Simulation summary

Calculations on LuRh5 (P6/mmm, #191) with DFT-r2SCAN yield a net spin moment of 0.0 μ_B/atom.
With DFT-r2SCAN, we obtain for GdAu2 (Cmcm, #63) a K0 of 102 GPa.
Calculations on ordered RbI0.5Br0.5 (R-3m, #166) with r2SCAN+rVV10 yield a crystal density of 3.55 g/cm³, an energy above the convex hull of competing phases of 6 meV/atom and a cohesive energy of 2.99 eV atom⁻¹.
In experiments on MnPd3 (long-period Cu3Au-type superlattice, I4/mmm), the ordered moment is 4.1 μB (powder, for Mn, neutron diffraction). Calculations on MnPd3 (P63/mmc, #194) with DFT-PBE yield a site magnetic moment (max.) of 3.93 μ_B, a volume magnetization μ0M of 0.00 T, a modulus of the electron spin polarization P(EF) of 0.0 % and an energy change from FM to the most stable non-FM ordering of -10 meV per magnetic atom.
Calculations on Th6GaGe2 (I4/mcm, #140) with DFT-r2SCAN yield an E_form of -0.6 eV atom⁻¹.
Calculations on TiIrSi (Pnma) with DFT-r2SCAN yield an E_form of -1.1 eV atom⁻¹.
Calculations on Gd2C (digadolinium carbide) (R-3m, #166) with r2SCAN+rVV10 yield a mean atomic volume of 23 A^3/atom.
With DFT-r2SCAN, we obtain for LiCr2O4 (Imma, #74) a net spin moment of 0.7 μ_B/atom.
With DFT-r2SCAN, we obtain for Ta2Mo2Fe3 (P6/mmm) a mean atomic volume of 14 A^3/atom.
Calculations on HS2O4Cl3 (P-1, #2) with r2SCAN+rVV10 yield an E_form of -0.8 eV atom⁻¹.
With r2SCAN+rVV10, we obtain for SrAu2O4 (I41/a, #88) a K0 of 115 GPa.
With RPBE, we obtain for Nb2AlC MAX phase (P63/mmc) (compare: mixture) a GGA-RPBE atomic volume of 14.88 A^3/atom and a RPBE formation energy of -0.526 eV atom⁻¹.